Calculated properties

Within r2SCAN+rVV10 with HSE06 band edges, Be on the Mo site in 2H-molybdenum diselenide [P6₃/mmc, No. 194] is found to have a zero-phonon line (ZPL) for hole capture at q = -2 of 1.02 eV, a relaxation energy E_rel (hole capture, initial charge -2) of 0.06 eV and an emission linewidth at 300 K for hole capture by the -2 charge state of 0.13 eV.

Within DD-RSH-CAM, Rh on the Pb site in tetragonal PTO [P4mm, No. 99] is found to have a zero-phonon line (ZPL) for hole capture at q = -1 of 1.95 eV, a relaxation energy E_rel (hole capture, initial charge -1) of 0.64 eV, an average phonon energy for hole capture in charge state -1 of 57 meV, a lower bound on the HR factor for hole capture at charge -1 of 11.3, a classical barrier ΔEb for non-radiative hole capture in the -1 charge state of 0.67 eV and a vertical emission energy for radiative hole capture by the -1 state of 1.31 eV.

Ca on the Ga site in luzonite Ga₃AlAs₄ (atomically ordered alloy) was studied in DD-RSH-CAM (remark: this method missed its lab check on levels), where its ZPL position for electron capture by a center of charge 0 equals 1.63 eV.

Re on the Zn site in MgZn₃Se₄ [P4̄3m, No. 215] (atomically ordered alloy) was studied in DD-RSH-CAM, where its zero-phonon line (ZPL) for hole capture at q = 0 equals 1.49 eV, its relaxation energy E_rel (hole capture, initial charge 0) equals 0.49 eV, its average phonon energy for hole capture in charge state 0 equals 22 meV, its lower bound on the HR factor for hole capture at charge 0 equals 21.8, its classical barrier ΔEb for non-radiative hole capture in the 0 charge state equals 0.51 eV and its vertical emission energy for radiative hole capture by the 0 state equals 1.00 eV.